Calculated properties

Task: estimate the a learned potential, on slabs that it relaxed and DFT didn't result for NaSi(CN2)N in Pca21.
Answer: ⟨γ⟩_Wulff (MLIP-relaxed slabs, not DFT-relaxed) 0.71 J m-2, area fraction of the dominant facet family in the Wulff shape (MLIP-relaxed slabs, no DFT relaxation) 58 %, flatness of the Wulff construction from slabs optimized with a machine-learned interatomic potential and not with DFT 2.47, equilibrium crystal shape (ECS) elongation from MLFF-relaxed slabs without DFT relaxation 1.26 and ECS sphericity from MLFF-relaxed slabs without DFT relaxation 0.76

Q: What does a learned potential, on slabs that it relaxed and DFT didn't give for NiZr2S4 in P-3m1?
A: The ⟨γ⟩_Wulff (MLIP-relaxed slabs, not DFT-relaxed) is 0.57 J m-2, the area fraction of the dominant facet family in the Wulff shape (MLIP-relaxed slabs, no DFT relaxation) is 50 %, the flatness of the Wulff construction from slabs optimized with a machine-learned interatomic potential and not with DFT is 2.12, the equilibrium crystal shape (ECS) elongation from MLFF-relaxed slabs without DFT relaxation is 1 and the ECS sphericity from MLFF-relaxed slabs without DFT relaxation is 0.80.

Task: estimate the a learned potential, on slabs that it relaxed and DFT didn't result for CaBe₂P₂ in #164.
Answer: ⟨γ⟩_Wulff (MLIP-relaxed slabs, not DFT-relaxed) 0.68 J m-2, area fraction of the dominant facet family in the Wulff shape (MLIP-relaxed slabs, no DFT relaxation) 87 %, flatness of the Wulff construction from slabs optimized with a machine-learned interatomic potential and not with DFT 1, equilibrium crystal shape (ECS) elongation from MLFF-relaxed slabs without DFT relaxation 1.08 and ECS sphericity from MLFF-relaxed slabs without DFT relaxation 0.84

Task: estimate the a learned potential, on slabs that it relaxed and DFT didn't result for EuSn₂Sb₂ in #164 (face: (0 0 1)).
Answer: ⟨γ⟩_Wulff (MLIP-relaxed slabs, not DFT-relaxed) 0.36 J m-2, area fraction of the dominant facet family in the Wulff shape (MLIP-relaxed slabs, no DFT relaxation) 52 %, flatness of the Wulff construction from slabs optimized with a machine-learned interatomic potential and not with DFT 2.46, equilibrium crystal shape (ECS) elongation from MLFF-relaxed slabs without DFT relaxation 1, ECS sphericity from MLFF-relaxed slabs without DFT relaxation 0.76 and area fraction of {001} facets in the Wulff shape (MLIP-relaxed slabs, no DFT relaxation) 52 %

Q: What does a learned potential, on slabs that it relaxed and DFT didn't give for SrLaAsSe in P4/mmm (face: (0 0 1))?
A: The ⟨γ⟩_Wulff (MLIP-relaxed slabs, not DFT-relaxed) is 0.62 J m-2, the area fraction of the dominant facet family in the Wulff shape (MLIP-relaxed slabs, no DFT relaxation) is 65 %, the flatness of the Wulff construction from slabs optimized with a machine-learned interatomic potential and not with DFT is 1.06, the equilibrium crystal shape (ECS) elongation from MLFF-relaxed slabs without DFT relaxation is 1, the ECS sphericity from MLFF-relaxed slabs without DFT relaxation is 0.81 and the area fraction of {001} facets in the Wulff shape (MLIP-relaxed slabs, no DFT relaxation) is 35 %.

Q: What does a learned potential, on slabs that it relaxed and DFT didn't give for GdOBr in #187 (face: (0 0 1))?
A: The ⟨γ⟩_Wulff (MLIP-relaxed slabs, not DFT-relaxed) is 0.69 J m-2, the area fraction of the dominant facet family in the Wulff shape (MLIP-relaxed slabs, no DFT relaxation) is 27 %, the flatness of the Wulff construction from slabs optimized with a machine-learned interatomic potential and not with DFT is 2.12, the equilibrium crystal shape (ECS) elongation from MLFF-relaxed slabs without DFT relaxation is 1, the ECS sphericity from MLFF-relaxed slabs without DFT relaxation is 0.88 and the area fraction of {001} facets in the Wulff shape (MLIP-relaxed slabs, no DFT relaxation) is 27 %.

Task: estimate the a learned potential, on slabs that it relaxed and DFT didn't result for EuPb2Sb2 in P-3m1 (face: (0 0 1)).
Answer: ⟨γ⟩_Wulff (MLIP-relaxed slabs, not DFT-relaxed) 0.34 J m-2, area fraction of the dominant facet family in the Wulff shape (MLIP-relaxed slabs, no DFT relaxation) 53 %, flatness of the Wulff construction from slabs optimized with a machine-learned interatomic potential and not with DFT 2.79, equilibrium crystal shape (ECS) elongation from MLFF-relaxed slabs without DFT relaxation 1, ECS sphericity from MLFF-relaxed slabs without DFT relaxation 0.75 and area fraction of {001} facets in the Wulff shape (MLIP-relaxed slabs, no DFT relaxation) 53 %

Task: estimate the a learned potential, on slabs that it relaxed and DFT didn't result for Mg₂Ir₅B₂Sb in #127.
Answer: ⟨γ⟩_Wulff (MLIP-relaxed slabs, not DFT-relaxed) 1.86 J m-2, area fraction of the dominant facet family in the Wulff shape (MLIP-relaxed slabs, no DFT relaxation) 35 %, flatness of the Wulff construction from slabs optimized with a machine-learned interatomic potential and not with DFT 1, equilibrium crystal shape (ECS) elongation from MLFF-relaxed slabs without DFT relaxation 1.06 and ECS sphericity from MLFF-relaxed slabs without DFT relaxation 0.95

Task: estimate the a learned potential, on slabs that it relaxed and DFT didn't result for La₂Ni₂I in #194.
Answer: ⟨γ⟩_Wulff (MLIP-relaxed slabs, not DFT-relaxed) 0.83 J m-2, area fraction of the dominant facet family in the Wulff shape (MLIP-relaxed slabs, no DFT relaxation) 40 %, flatness of the Wulff construction from slabs optimized with a machine-learned interatomic potential and not with DFT 1.79, equilibrium crystal shape (ECS) elongation from MLFF-relaxed slabs without DFT relaxation 1 and ECS sphericity from MLFF-relaxed slabs without DFT relaxation 0.89

Task: estimate the a learned potential, on slabs that it relaxed and DFT didn't result for PdAuTe2 in P4/mmm (face: (0 0 1)).
Answer: ⟨γ⟩_Wulff (MLIP-relaxed slabs, not DFT-relaxed) 0.36 J m-2, area fraction of the dominant facet family in the Wulff shape (MLIP-relaxed slabs, no DFT relaxation) 38 %, flatness of the Wulff construction from slabs optimized with a machine-learned interatomic potential and not with DFT 1, equilibrium crystal shape (ECS) elongation from MLFF-relaxed slabs without DFT relaxation 1.07, ECS sphericity from MLFF-relaxed slabs without DFT relaxation 0.95 and area fraction of {001} facets in the Wulff shape (MLIP-relaxed slabs, no DFT relaxation) 0.0 %

Q: What does a learned potential, on slabs that it relaxed and DFT didn't give for SrGaSiH in #156 (face: (0 0 1))?
A: The ⟨γ⟩_Wulff (MLIP-relaxed slabs, not DFT-relaxed) is 0.98 J m-2, the area fraction of the dominant facet family in the Wulff shape (MLIP-relaxed slabs, no DFT relaxation) is 25 %, the flatness of the Wulff construction from slabs optimized with a machine-learned interatomic potential and not with DFT is 1.19, the equilibrium crystal shape (ECS) elongation from MLFF-relaxed slabs without DFT relaxation is 1, the ECS sphericity from MLFF-relaxed slabs without DFT relaxation is 0.94 and the area fraction of {001} facets in the Wulff shape (MLIP-relaxed slabs, no DFT relaxation) is 25 %.

Q: What does a learned potential, on slabs that it relaxed and DFT didn't give for BaTm₂O₄ in #62?
A: The ⟨γ⟩_Wulff (MLIP-relaxed slabs, not DFT-relaxed) is 1.24 J m-2, the area fraction of the dominant facet family in the Wulff shape (MLIP-relaxed slabs, no DFT relaxation) is 31 %, the flatness of the Wulff construction from slabs optimized with a machine-learned interatomic potential and not with DFT is 1.07, the equilibrium crystal shape (ECS) elongation from MLFF-relaxed slabs without DFT relaxation is 1.04 and the ECS sphericity from MLFF-relaxed slabs without DFT relaxation is 0.94.

Task: estimate the a learned potential, on slabs that it relaxed and DFT didn't result for La₂Ga₃ in #63.
Answer: ⟨γ⟩_Wulff (MLIP-relaxed slabs, not DFT-relaxed) 0.99 J m-2, area fraction of the dominant facet family in the Wulff shape (MLIP-relaxed slabs, no DFT relaxation) 47 %, flatness of the Wulff construction from slabs optimized with a machine-learned interatomic potential and not with DFT 1.54, equilibrium crystal shape (ECS) elongation from MLFF-relaxed slabs without DFT relaxation 1 and ECS sphericity from MLFF-relaxed slabs without DFT relaxation 0.88

Task: estimate the a learned potential, on slabs that it relaxed and DFT didn't result for K₃Mg₂F₇ in #139.
Answer: ⟨γ⟩_Wulff (MLIP-relaxed slabs, not DFT-relaxed) 0.41 J m-2, area fraction of the dominant facet family in the Wulff shape (MLIP-relaxed slabs, no DFT relaxation) 53 %, flatness of the Wulff construction from slabs optimized with a machine-learned interatomic potential and not with DFT 2.09, equilibrium crystal shape (ECS) elongation from MLFF-relaxed slabs without DFT relaxation 1 and ECS sphericity from MLFF-relaxed slabs without DFT relaxation 0.77

Q: What does a learned potential, on slabs that it relaxed and DFT didn't give for Pd₃H₂ in #164 (face: (0 0 1))?
A: The ⟨γ⟩_Wulff (MLIP-relaxed slabs, not DFT-relaxed) is 1.27 J m-2, the area fraction of the dominant facet family in the Wulff shape (MLIP-relaxed slabs, no DFT relaxation) is 50 %, the flatness of the Wulff construction from slabs optimized with a machine-learned interatomic potential and not with DFT is 1.4, the equilibrium crystal shape (ECS) elongation from MLFF-relaxed slabs without DFT relaxation is 1, the ECS sphericity from MLFF-relaxed slabs without DFT relaxation is 0.88 and the area fraction of {001} facets in the Wulff shape (MLIP-relaxed slabs, no DFT relaxation) is 33 %.

Task: estimate the a learned potential, on slabs that it relaxed and DFT didn't result for GdOCl in P4/nmm.
Answer: ⟨γ⟩_Wulff (MLIP-relaxed slabs, not DFT-relaxed) 0.62 J m-2, area fraction of the dominant facet family in the Wulff shape (MLIP-relaxed slabs, no DFT relaxation) 54 %, flatness of the Wulff construction from slabs optimized with a machine-learned interatomic potential and not with DFT 2.9, equilibrium crystal shape (ECS) elongation from MLFF-relaxed slabs without DFT relaxation 1 and ECS sphericity from MLFF-relaxed slabs without DFT relaxation 0.77

Task: estimate the a learned potential, on slabs that it relaxed and DFT didn't result for MnGaGe in P4/nmm.
Answer: ⟨γ⟩_Wulff (MLIP-relaxed slabs, not DFT-relaxed) 1.29 J m-2, area fraction of the dominant facet family in the Wulff shape (MLIP-relaxed slabs, no DFT relaxation) 60 %, flatness of the Wulff construction from slabs optimized with a machine-learned interatomic potential and not with DFT 1, equilibrium crystal shape (ECS) elongation from MLFF-relaxed slabs without DFT relaxation 1.15 and ECS sphericity from MLFF-relaxed slabs without DFT relaxation 0.94

Q: What does a learned potential, on slabs that it relaxed and DFT didn't give for NbO₂ in #88?
A: The ⟨γ⟩_Wulff (MLIP-relaxed slabs, not DFT-relaxed) is 1.50 J m-2, the area fraction of the dominant facet family in the Wulff shape (MLIP-relaxed slabs, no DFT relaxation) is 41 %, the flatness of the Wulff construction from slabs optimized with a machine-learned interatomic potential and not with DFT is 1, the equilibrium crystal shape (ECS) elongation from MLFF-relaxed slabs without DFT relaxation is 1.07 and the ECS sphericity from MLFF-relaxed slabs without DFT relaxation is 0.93.

Q: What does a learned potential, on slabs that it relaxed and DFT didn't give for BaErCu₃Zn in #156 (face: (0 0 1))?
A: The ⟨γ⟩_Wulff (MLIP-relaxed slabs, not DFT-relaxed) is 1.01 J m-2, the area fraction of the dominant facet family in the Wulff shape (MLIP-relaxed slabs, no DFT relaxation) is 22 %, the flatness of the Wulff construction from slabs optimized with a machine-learned interatomic potential and not with DFT is 1.22, the equilibrium crystal shape (ECS) elongation from MLFF-relaxed slabs without DFT relaxation is 1, the ECS sphericity from MLFF-relaxed slabs without DFT relaxation is 0.96 and the area fraction of {001} facets in the Wulff shape (MLIP-relaxed slabs, no DFT relaxation) is 14 %.

Q: What does a learned potential, on slabs that it relaxed and DFT didn't give for LaNiSn₂ in #63?
A: The ⟨γ⟩_Wulff (MLIP-relaxed slabs, not DFT-relaxed) is 1.14 J m-2, the area fraction of the dominant facet family in the Wulff shape (MLIP-relaxed slabs, no DFT relaxation) is 48 %, the flatness of the Wulff construction from slabs optimized with a machine-learned interatomic potential and not with DFT is 1.01, the equilibrium crystal shape (ECS) elongation from MLFF-relaxed slabs without DFT relaxation is 1.14 and the ECS sphericity from MLFF-relaxed slabs without DFT relaxation is 0.95.

Task: estimate the a learned potential, on slabs that it relaxed and DFT didn't result for Si₂(CN₂)N₂ in #41.
Answer: ⟨γ⟩_Wulff (MLIP-relaxed slabs, not DFT-relaxed) 1.92 J m-2, area fraction of the dominant facet family in the Wulff shape (MLIP-relaxed slabs, no DFT relaxation) 23 %, flatness of the Wulff construction from slabs optimized with a machine-learned interatomic potential and not with DFT 1.13, equilibrium crystal shape (ECS) elongation from MLFF-relaxed slabs without DFT relaxation 1.5 and ECS sphericity from MLFF-relaxed slabs without DFT relaxation 0.93

Task: estimate the a learned potential, on slabs that it relaxed and DFT didn't result for Tl₂PtF₆ in #164.
Answer: ⟨γ⟩_Wulff (MLIP-relaxed slabs, not DFT-relaxed) 0.22 J m-2, area fraction of the dominant facet family in the Wulff shape (MLIP-relaxed slabs, no DFT relaxation) 43 %, flatness of the Wulff construction from slabs optimized with a machine-learned interatomic potential and not with DFT 1.26, equilibrium crystal shape (ECS) elongation from MLFF-relaxed slabs without DFT relaxation 1 and ECS sphericity from MLFF-relaxed slabs without DFT relaxation 0.90

Q: What does a learned potential, on slabs that it relaxed and DFT didn't give for EuCuSeF in #129?
A: The ⟨γ⟩_Wulff (MLIP-relaxed slabs, not DFT-relaxed) is 0.63 J m-2, the area fraction of the dominant facet family in the Wulff shape (MLIP-relaxed slabs, no DFT relaxation) is 86 %, the flatness of the Wulff construction from slabs optimized with a machine-learned interatomic potential and not with DFT is 1.2, the equilibrium crystal shape (ECS) elongation from MLFF-relaxed slabs without DFT relaxation is 1 and the ECS sphericity from MLFF-relaxed slabs without DFT relaxation is 0.88.

Task: estimate the a learned potential, on slabs that it relaxed and DFT didn't result for Pr₄Zn₂P₂O₅ in #166.
Answer: ⟨γ⟩_Wulff (MLIP-relaxed slabs, not DFT-relaxed) 0.94 J m-2, area fraction of the dominant facet family in the Wulff shape (MLIP-relaxed slabs, no DFT relaxation) 42 %, flatness of the Wulff construction from slabs optimized with a machine-learned interatomic potential and not with DFT 1.83, equilibrium crystal shape (ECS) elongation from MLFF-relaxed slabs without DFT relaxation 1 and ECS sphericity from MLFF-relaxed slabs without DFT relaxation 0.85